DFT results

Compound	Case	Functional	Remark	Lowest Hirshfeld spin population of any NMe2 ligand	Maximum spin population on an individual dimethylamide ligand from Hirshfeld analysis
gaseous Hf(CF3)(NMe2)3⁻	doublet, anion of: tris(dimethylamido)(trifluoromethyl)hafnium	ωB97X-D3(BJ)	the ion is at best metastable	0.04	0.07